[DFT-r2SCAN] Ni2RuSe4 (space group No. 2) (remark: metallic, and in good metals electrons carry most of the heat): bulk over shear modulus = 1.93, longitudinal sound speed = 4.86 km/s, transverse sound speed = 2.69 km/s, mean sound speed = 3.00 km/s, Debye temperature = 346 K, minimum lattice thermal conductivity = 0.85 W/(m K)
[DFT-r2SCAN] NiRu2Al3 (space group Cmmm): elastic constant (C11) = 375 GPa, elastic constant (C12) = 120 GPa, elastic constant (C13) = 133 GPa, elastic constant (C22) = 362 GPa, elastic constant (C23) = 124 GPa, elastic constant (C33) = 359 GPa
[DFT-r2SCAN] CsCu4S3 (space group No. 123): quadrupole coupling size (Cu) = 23.5 MHz, highest NQR line (Cu) = 12.1 MHz
[DFT-r2SCAN] B2 cadmium monoxide: electrons per atom (filled shells, Cd 4d) = 9.9, band centre from the Fermi level (filled shells, Cd 4d) = -7.59 eV, electrons per atom (filled shells, O 2p) = 5.2, band centre from the Fermi level (filled shells, O 2p) = -1.94 eV
[r²SCAN+U] K2CoO3 (space group No. 63): mean electron effective mass = 2.70 electron masses
[DFT-r2SCAN] ErWB4 (space group No. 55) (remark: 4f levels left out): energy above hull = 0.0 meV/atom, density = 10.47 g/cm³, formation energy with spin-orbit coupling = -0.653 eV/atom
[DFT-r2SCAN] Ca3Au2Al9 (space group No. 71): mean Bader basin volume (Ca) = 13.9 Å³, mean Bader basin volume (Au) = 33.1 Å³, mean Bader basin volume (Al) = 18.9 Å³
[DFT-r2SCAN] Sr3PdIn3Sn2 (space group No. 189), 119Sn Mössbauer parameters: isomer shift against CaSnO3 or SnO2 (Sn) = 2.07 mm/s, quadrupole splitting (Sn) = 2.19 mm/s, field gradient Vzz (Sn) = -26.5 ×10²¹ V/m², field gradient's asymmetry (Sn) = 0.00
[DFT-r2SCAN] Ba2Ag4AuGa3 (space group No. 115): nearest neighbours (Ag–Ga) = 2.65 Å, nearest neighbours (Ag–Au) = 2.78 Å, nearest neighbours (Ba–Au) = 3.49 Å
[DFT-r2SCAN] Pm6CrSi2S14 (space group No. 1): net moment without 4f moments = 0.00 μB per formula unit
[r²SCAN+rVV10] Rb2EuI4 (space group Pbam): net magnetic moment = 1.00 μB per atom
[DFT-r2SCAN] Sc6C2AsSe3 (space group No. 12): field gradient Vzz (C) = -0.54 ×10²¹ V/m², field gradient's asymmetry (C) = 0.01, field gradient Vzz (As) = -1.15 ×10²¹ V/m², field gradient's asymmetry (As) = 0.45, quadrupole coupling size (As) = 8.63 MHz, highest NQR line (As) = 4.46 MHz
[r²SCAN+U shifted to the HSE06 gap] MgGaVO4 (space group No. 91): refractive index at long wavelengths = 1.92, electronic permittivity = 3.67, refractive index at 589 nm = 1.95, birefringence at long wavelengths = 0.064, birefringence at 589 nm = 0.073, Abbe number = 32
[DFT-r2SCAN] Ruddlesden–Popper K3Cd2F7 (space group No. 139): nearest neighbours (Cd–F) = 2.18 Å, nearest neighbours (K–F) = 2.53 Å
[DFT-r2SCAN] Mg4RhPt (space group No. 12): colour CIELAB (L*) = 78, colour CIELAB (a*) = 4, colour CIELAB (b*) = 3, colour CIELAB (C*) = 5
[DFT-r2SCAN] Mg8Ir2Au (space group C2/m): resistivity times mean free path along worst axis = 20.0 ×10⁻¹⁶ Ω m²
[DFT-r2SCAN] Y2Cr2Ge2C (space group No. 12): mean spins with what they induce (Cr) = 2.33 μB
[DFT-r2SCAN] CeFe2Al10 (space group No. 63): states at the Fermi level per eV per atom of its element (Ce 5d) = 0.24, states at the Fermi level per eV per atom of its element (Ce 4f) = 1.25, states at the Fermi level per eV per atom of its element (Fe 3d) = 0.34, states at the Fermi level per eV per atom of its element (Al 3p) = 0.076
[DFT-r2SCAN] SrIn2Al2 (space group No. 139): states at the Fermi level = 0.24 per eV per atom
[r²SCAN+rVV10] ordered Sc2Te2.5Se0.5 (space group No. 12): elastic constant (C46) = -3.9 GPa
[DFT-r2SCAN] CaCo2GeP (space group I4mm): mean Bader basin volume (Ca) = 12.5 Å³, mean Bader basin volume (Co) = 12.8 Å³, mean Bader basin volume (Ge) = 18.6 Å³, mean Bader basin volume (P) = 18.3 Å³
[r²SCAN+rVV10] BaInN (space group No. 12): volume = 26.5 Å³ per atom
[DFT-r2SCAN] Ba3CaBi2O9 (space group No. 71): nearest neighbours (Bi–O) = 2.03 Å, nearest neighbours (Ca–O) = 2.25 Å, nearest neighbours (Ba–O) = 2.91 Å
[DFT-r2SCAN] Mn2CoGaC (space group No. 123): plasma frequency = 4.03 eV, rms Fermi velocity = 4.11 ×10⁵ m/s, resistivity times mean free path = 13.4 ×10⁻¹⁶ Ω m², lowest plasma frequency = 3.72 eV, highest plasma frequency = 4.18 eV, resistivity times mean free path along best axis = 12.8 ×10⁻¹⁶ Ω m²